DFT results

- slab model of the orthorhombic Pca21 Hf0.5Zr0.5O2 (100) surface (free-standing, 6 cation layers), polar axis c, Hf and Zr in alternate planes, 1×2 cell, bare, doped with 1 N for O and 1 F for O per 51 Å² cell, dopants in the middle layers: r²SCAN+rVV10 (remark: not checked against measurements; the doped film is only metastable) N solution energy with HF and NH3 as sources and H2O as sink 1.975 eV per N
- substrate-free ZrO2 film 6 cation layers thick, cut parallel to the (001) plane of the monoclinic P21/c crystal, N-doped on O sites in a 2×1 cell, 2 N and 1 O vacancy per 54 Å² cell, bare, dopants in the second cation layer: r²SCAN+rVV10 (remark: not checked against measurements; includes a move of the O vacancy to the surface) N dopant formation energy with NH3 as the source and H2O as the sink 2.943 eV per N, doping-induced change in the vacuum level difference (dopant-side surface minus opposite surface) -1.24 eV
- substrate-free HfO2 film 6 cation layers thick, cut parallel to the (-111) plane of the monoclinic P21/c crystal, with 2 H2O taken up on each face, doped with 2 N for O and 1 O vacancy per 44 Å² cell, dopants in the second cation layer: r²SCAN+rVV10 (remark: not checked against measurements) N dopant formation energy with NH3 as the source and H2O as the sink 3.350 eV per N
- a free-standing (101) film of 6 cation layers cut from anatase (I41/amd) TiO2, 2×1 cell, bare, doped with 2 N for O and 1 O vacancy per 39 Å² cell, dopants in the middle layers: LDA on r²SCAN+rVV10 geometries (remark: not checked against measurements) N dopant formation energy with NH3 as the source and H2O as the sink 2.633 eV per N, vacuum-level step change abs(ΔE_vac(doped) − ΔE_vac(undoped)) 0.06 eV